Calculated properties

calcium iridium ruthenium silicide (CaIrRuSi2) (No. 119) / r2SCAN / E_form: -0.93 eV atom⁻¹
Ca2Os2Si2C (C2/m) / PET-OMat-S (machine-learned potential) / isotropic shear modulus μ (Hill approximation): 59.03 GPa / VRH Young's modulus: 148.6 GPa / frequency of the highest optical mode at Γ in the computed cell: 898.3 cm^-1 / ν_VRH: 0.258 / longitudinal wave velocity of the polycrystalline aggregate: 5.038 km s⁻¹ / transverse sound velocity v_t of the polycrystalline aggregate: 2.877 km s⁻¹
Ni-Pt-Fe compound NiPt5Fe2 (No. 139) / r2SCAN / unit-cell edge length a: 5.480 Å / cell length c: 7.557 Å / crystallographic density D_x: 16.77 g/cm^3 / average nearest-neighbour interatomic distance: 2.706 Å / minimum distance from Ni to its nearest neighbors: 2.706 Å / maximum first-shell Ni–neighbour separation r_max: 2.740 Å
magnesium cadmium zinc selenide (MgCd2Zn2Se5) (No. 160) / r2SCAN / cell volume per atom: 25.8 Å³/atom
Ti2NiAu (P4mm), +1.2% biaxial strain in the (100) plane / r2SCAN / lowest zone-centre optic mode frequency (negative when imaginary): 120.2 cm^-1
wolframite-type NiMoO4 (P2/c), +2% biaxial strain in the (010) plane, other dimensions held / optB88-vdW (remark: not the ground state) / net magnetic moment μ: 0.33 μ_B/atom
yttrium nickel antimonide (YNiSb) (No. 194), on the lattice of YNiAs / r2SCAN / N(E) within ~0.2 eV of E_F: 0.450 states/eV per atom / maximum atom-resolved spin moment: 0.000 μ_B
Al4Se3S2 (No. 12) / PBEsol / compression modulus: 64 GPa
lanthanum iridium hydride (LaIrH6) (No. 166), -2.4% biaxial strain in the (11-20) plane / HISS / calculated minimum direct band gap: 4.438 eV
Pd-Au-Sn compound PdAu4Sn (No. 12), +1.5% biaxial strain in the (010) plane / PBEsol / cell volume per atom: 17.5 Å³/atom
Cd2Zn4Se3Te3 (No. 156) / Stillinger-Weber (force field) (remark: without LO-TO splitting) / highest Γ-point phonon frequency: 310 cm^-1
Sr-Rh-Zn-Al compound SrRhZnAl2 (No. 107) / PBEsol / elastic modulus C33: 118.7 GPa / elastic modulus C44: 41.91 GPa / ν_VRH: 0.293 / longitudinal wave velocity of the polycrystalline aggregate: 4.742 km s⁻¹ / transverse sound velocity v_t of the polycrystalline aggregate: 2.563 km s⁻¹ / θ_D from elastic constants: 316.0 K
Ga2AlNP2 (No. 44), -1% biaxial strain in the (001) plane / PBEsol on HSE06 bands+SOC (remark: doubtful) / μ_h (strain-plane average, 300 K): 224.0 cm²/(V s)
Ca4BiTeSBr (I-4m2) / r2SCAN / crystallographic density D_x: 4.238 g/cm^3 / average nearest-neighbour interatomic distance: 2.993 Å / unit-cell edge length a: 6.197 Å / cell length c: 12.42 Å / average distance from Te to its 6 nearest neighbors: 3.183 Å / average distance from S to its 6 nearest neighbors: 3.020 Å
NaLiCdTiO4 (No. 82) / r²SCAN+D3(BJ) / electron effective mass: 0.65 m0
Pb2Zn2STe3 (No. 6) / PBEsol / E_form: -0.34 eV atom⁻¹
Ag-Cu compound Ag7Cu (No. 225), on the lattice of Pt7Cu / rev-vdW-DF2 / N(E) within ~0.2 eV of E_F: 0.272 states/eV per atom
ordered AlP0.75Sb0.25 (No. 156), on the lattice of Ga4P3Sb / r2SCAN (remark: without LO-TO splitting) / highest Γ-point phonon frequency: 462 cm^-1
Pt-Ni-Co compound PtNi2Co3 (No. 123) / PBEsol+SOC / N(E) within ~0.2 eV of E_F: 1.291 states/eV per atom / maximum atom-resolved spin moment: 1.708 μ_B / max. abs. orbital moment on a single atom: 0.096 μ_B
magnesium zinc yttrium silicide (MgZn3Y2Si4) (No. 69) / LDA / cell volume per atom: 17.2 Å³/atom
Mn-Ga compound MnGa (No. 198), at 15 GPa / PBEsol+SOC / N(E) within ~0.2 eV of E_F: 0.885 states/eV per atom / maximum atom-resolved spin moment: 2.149 μ_B / max. abs. orbital moment on a single atom: 0.021 μ_B
barium copper hafnium sulfide (BaCu2HfS4) (No. 23) / PET-OMAD-S (machine-learned potential) / cell volume per atom: 22.6 Å³/atom
lithium strontium silver oxide (LiSr2AgO4) (No. 123) / r2SCAN / unit-cell edge length a: 5.711 Å / cell length c: 3.395 Å / crystallographic density D_x: 5.309 g/cm^3 / average nearest-neighbour interatomic distance: 2.168 Å
Mg-Cu-In compound Mg3Cu2In (No. 123), on the lattice of Mg3Au2In / HSE06 / lowest zone-centre optic mode frequency (negative when imaginary): 67.91 cm^-1